* gas-phase abstraction Ru(cod)(CO)3 + Cl → Ru(cyclo[CH2CH2CHCHCH2CHCHCH])(CO)3 + HCl, cod: 1,5-cyclooctadiene: r2SCAN-D4//ωB97X-D3(BJ) (remark: the same calculation in ωB97M-V missed its lab check on transition metals' reaction enthalpies) Δ_rH(298 K) -91.5 kJ mol⁻¹
* amorphous Al2O3 with an amorphous ZrO2 overlayer, O vacancy (charge +2; 5.5 Å into the amorphous ZrO2 from the interface; nearest its centre are O at 2.1 Å, O at 2.2 Å and Zr at 2.2 Å) in a stack: PBEsol on HSE06 geometries (remark: atoms' shifts narrowly missed their lab check; one small model of the interface; includes a wider rearrangement of the stack) defect-induced initial-state ΔE_B(O 1s) for one atom at a distance of 2.1 Å from the defect center 0.48 eV, defect-induced initial-state ΔE_B(O 1s) for one atom at a distance of 2.2 Å from the defect center 0.32 eV, defect-induced initial-state ΔE_B(Zr 3d) for one atom at a distance of 2.2 Å from the defect center 0.08 eV, defect-induced ΔE_B(O 1s) (initial state, one atom 2.3 Å from the defect center, lower of 2 distinct values there) 0.19 eV, defect-induced initial-state O 1s binding-energy shift for one atom 2.3 Å from the defect center (higher-valued of 2 site types at that distance) 0.53 eV, defect-induced initial-state ΔE_B(Zr 3d) for one atom at a distance of 2.3 Å from the defect center 0.30 eV
* Cu(111) (clean surface), N atom (in CH3N; bonded to C, and to 3 Cu of the surface) of the adsorbed product of the step NMe2* → NMe* + CH3* (earlier: NMe2 is adsorbed alone), at a coverage of 1.14/nm²: PBEsol ΔSCF on r2SCAN+rVV10 geometries (remark: its lab check passed, but had no case like this; the product may have lower forms) E_B(N 1s) (E_F = 0, calibrated to one experimental line) 396.82 eV
* gas-phase ion-pair formation e⁻ + CuCl(C2Me2) → Cu(C2Me2)⁺ + Cl⁻ + e⁻, C2Me2: 2-butyne: CCSD(T)//ωB97X-D3(BJ) (remark: not checked against measurements) E_th (thermochemical, 0 K) 7.32 eV
* non-crystalline In-Ga oxide of metal composition In:Ga = 2:1, O atom (bonded to 4 In; 2.96 Å from the defect) at an O vacancy holding two H (charge +2; as one H on metal and a hydroxyl; the missing O was bonded to 1 In and 2 Ga; nearest metals Ga at 2.0 Å, Ga at 2.1 Å, In at 2.4 Å, In at 3.0 Å and Ga at 3.7 Å): LAK on r2SCAN geometries (remark: such values missed their lab check; a learned potential made the glass) ¹⁷O QCC (C_Q) 1.90 MHz
* amorphous In-Ga oxide (In:Ga = 3:1), O atom (bonded to 2 In and 1 Ga; 3.63 Å from the defect) at interstitial H (charge +1; as a hydroxyl; nearest metals Ga at 2.4 Å, In at 2.6 Å, In at 2.7 Å, In at 2.9 Å and In at 3.1 Å): r2SCAN meta-GGA (remark: such values missed their lab check; a learned potential made the glass) ¹⁷O QCC (C_Q) 5.82 MHz, η (EFG) 0.32
* hafnium zirconate (space group Pc), W-Y pair (W_{Hf}–Y_{Hf}), polar orthorhombic phase, Hf and Zr in alternate (001) planes, charge 0, spin 1/2, about C1 symmetry, nucleus: Zr with 7 O at 2.02 to 2.27 Å, 3.41 Å from the atom with the most spin: PBEsol on HSE06 geometries (remark: hardly checked against measurements for such a metal; the isotropic part lacks core polarization) ⁹¹Zr anisotropic hyperfine coupling constant b (A∥ = a + 2b) -0.86 MHz
* a-In–Ga–Zn–O with cation ratio In:Ga:Zn = 1:1:2, O atom (bonded to 1 In, 1 Ga and 1 Zn; to 2 In, 1 Ga and 1 Zn without the defect; 2.63 Å from the defect) at an O vacancy with one H 3.1 Å away (charge -1; as H on metal; the missing O was bonded to 1 In, 1 Ga and 2 Zn; the metals nearest to the vacant site are In at 1.7 Å, In at 2.1 Å, Zn at 2.2 Å, Ga at 2.7 Å and Zn at 3.2 Å): r2SCAN meta-GGA (remark: not checked against measurements; a learned potential made the glass; metals trap two of the electrons, and in HSE06 such forms are almost never as stable as charge +1; includes a lasting rearrangement of the glass; without the cell's charged background, about 0.2 eV higher per unit of positive charge; with the core hole its sign may differ) initial-state O 1s core-level binding energy shift relative to the O average in the defect-free film -0.20 eV, initial-state oxygen 1s core-electron binding energy minus that of the same atom without the defect -0.27 eV
* Al4Sb3As (space group P-43m), Mn in an interstitial position (Mn_{i}), alloy with an ordered atomic arrangement: DD-RSH-CAM d_NN(Mn–Al) at q = +2 2.85 angstrom, d_NN(Mn–Al) at q = +1 2.87 angstrom, d_NN(Mn–Al) at q = 0 2.91 angstrom
* MoSi2 (space group I4/mmm), Co on Mo's site, rich limits set by the pure elements or spontaneous vacancies, ignoring other compounds: optB86b-vdW on r2SCAN geometries (remark: not checked against measurements; may not be converged with the cell's size) solution energy of Co under Mo-rich conditions, relative to bulk Co 1.81 eV, solution energy of Co under Si-rich conditions, relative to bulk Co 0.43 eV
* manganese interstitial in methylated silica glass (SiCOH) with two methyls per three silicon atoms, for q = 0, averaged over cells with only the lowest-energy site of each counted: r2SCAN meta-GGA (remark: not checked against measurements; the glass is a bond-switching model) dissolution energy relative to bulk Mn 2.21 eV, solution energy relative to a free manganese atom -1.02 eV
* a-InGaZnO4 (cooling rate 3 K/ps), O atom (bonded to 2 In, 1 Ga and 1 Zn; to 1 In, 1 Ga and 1 Zn without the defect; 2.65 Å from the defect) at an O vacancy with one H 3.7 Å away (charge -1; as H on metal; the missing O was bonded to 1 In, 1 Ga and 2 Zn; the metals nearest to the vacant site are Ga at 1.2 Å, Ga at 1.7 Å, Ga at 2.8 Å, Zn at 3.0 Å and In at 3.3 Å): r2SCAN meta-GGA (remark: not checked against measurements; a learned potential made the glass; it may ionize in a larger cell; metals trap two of the electrons, and in HSE06 such forms are almost never as stable as charge +1; without the cell's charged background, about 0.2 eV higher per unit of positive charge; with the core hole its sign may differ) initial-state O 1s core-level binding energy shift relative to the O average in the defect-free film 0.57 eV, initial-state oxygen 1s core-electron binding energy minus that of the same atom without the defect 0.24 eV